First-principles data

1. PbGeSe2 (I4_1/amd): B3LYP (remark: doubtful: it includes the strain energy of another functional's geometry) PbSe–GeSe mixing energy (I4/mmm endmembers as reference) -8.412 meV per atom
2. Al2BAs3 (P3m1), (11-20) surface, 9.5 Å film: DFT (PBE) electron affinity (EA) 4.42 eV
3. Al4SiO8 (C2/m), (001) slab, 7.4 Å thick film: DFT (PBEsol) electron affinity (EA) 4.14 eV
4. Pt2Mo (Immm), (010) slab, 5.9 Å thick film: DFT (PBEsol) average DOS within approximately ±0.2 eV of the Fermi level 1.358 states/eV per atom